{"formula": "HgAsP", "sg": "P3m1", "case": "Pb substituting for P, 1 in 9", "xc": "HSE06+D3(BJ)", "calculated gap between filled and empty levels [eV]": 0.000}